Within r2SCAN+U, Li2FeBr4 (Cmmm) is found to have an electrons per atom (filled shells, Fe 3d) of 6.2, a band centre from the valence band top (filled shells, Fe 3d) of -3.42 eV, an electrons per atom (filled shells, Br 4p) of 5.6 and a band centre from the valence band top (filled shells, Br 4p) of -2.00 eV.
Within r2SCAN, MnAgAu2 (P4/mmm) is found to have a site moments (Mn) of 4.19 μB and a site moments (Au) of 0.06 μB.